First-principles data

MgNa2P2Zn in Ibam, orthorhombic, start: r²SCAN by G0W0@r2SCAN → minimum direct band gap Eg (G0W0 on r2SCAN) 2.54 eV, G₀W₀/r²SCAN gap difference Eg(direct) − Eg(fundamental) 0.00 eV
As2Na6S7 in R3, rhombohedral by G0W0@r2SCAN → minimum direct band gap Eg (G0W0 on r2SCAN) 3.72 eV, G₀W₀/r²SCAN gap difference Eg(direct) − Eg(fundamental) 0.00 eV
Se4SnSr3 in R3m, rhombohedral, start: r²SCAN by G0W0@r2SCAN → minimum direct band gap Eg (G0W0 on r2SCAN) 1.68 eV, G₀W₀/r²SCAN gap difference Eg(direct) − Eg(fundamental) 0.00 eV
AsGa3S3 in Pmn21, orthorhombic, start: r²SCAN by G0W0@r2SCAN → minimum direct band gap Eg (G0W0 on r2SCAN) 2.28 eV, G₀W₀/r²SCAN gap difference Eg(direct) − Eg(fundamental) 0.00 eV
Al2As4MgSi in I-4, tetragonal by G0W0@r2SCAN → minimum direct band gap Eg (G0W0 on r2SCAN) 2.20 eV, G₀W₀/r²SCAN gap difference Eg(direct) − Eg(fundamental) 0.03 eV
Ba2O6TeZn in Fm-3m, cubic by G0W0@r2SCAN → minimum direct band gap Eg (G0W0 on r2SCAN) 3.12 eV, G₀W₀/r²SCAN gap difference Eg(direct) − Eg(fundamental) 0.00 eV
rhombohedral Cl3CsGe, start: r²SCAN by G0W0@r2SCAN → minimum direct band gap Eg (G0W0 on r2SCAN) 3.37 eV, G₀W₀/r²SCAN gap difference Eg(direct) − Eg(fundamental) 0.00 eV
LuCl3 in Cmcm, start: r²SCAN by G0W0@r2SCAN → minimum direct band gap Eg (G0W0 on r2SCAN) 6.42 eV, G₀W₀/r²SCAN gap difference Eg(direct) − Eg(fundamental) 0.17 eV
Zn3Ge2Te5 in P3m1, start: r²SCAN by G0W0@r2SCAN → minimum direct band gap Eg (G0W0 on r2SCAN) 1.63 eV, G₀W₀/r²SCAN gap difference Eg(direct) − Eg(fundamental) 0.02 eV
Sn2TeSe3 in P-3m1, start: r²SCAN by G0W0@r2SCAN → minimum direct band gap Eg (G0W0 on r2SCAN) 0.86 eV, G₀W₀/r²SCAN gap difference Eg(direct) − Eg(fundamental) 0.09 eV
CdGa2Te4 in I-42m, tetragonal by G0W0@r2SCAN → minimum direct band gap Eg (G0W0 on r2SCAN) 1.49 eV, G₀W₀/r²SCAN gap difference Eg(direct) − Eg(fundamental) 0.00 eV
delafossite AgO2Rh by G0W0@r2SCAN → minimum direct band gap Eg (G0W0 on r2SCAN) 1.65 eV, G₀W₀/r²SCAN gap difference Eg(direct) − Eg(fundamental) 0.19 eV
CsNaO3Ti in Cmcm, orthorhombic by G0W0@r2SCAN → minimum direct band gap Eg (G0W0 on r2SCAN) 6.05 eV, G₀W₀/r²SCAN gap difference Eg(direct) − Eg(fundamental) 0.06 eV
CdGeN2 in I-42d, tetragonal by G0W0@r2SCAN → minimum direct band gap Eg (G0W0 on r2SCAN) 2.09 eV, G₀W₀/r²SCAN gap difference Eg(direct) − Eg(fundamental) 0.00 eV
H7K4P3 in R3, rhombohedral by G0W0@r2SCAN → minimum direct band gap Eg (G0W0 on r2SCAN) 5.29 eV, G₀W₀/r²SCAN gap difference Eg(direct) − Eg(fundamental) 0.00 eV
defect chalcopyrite Ga2HgSe4 by G0W0@r2SCAN → minimum direct band gap Eg (G0W0 on r2SCAN) 2.13 eV, G₀W₀/r²SCAN gap difference Eg(direct) − Eg(fundamental) 0.00 eV [experimental value: smallest direct gap 1.95 eV (thiogallate, 300 K, optical)]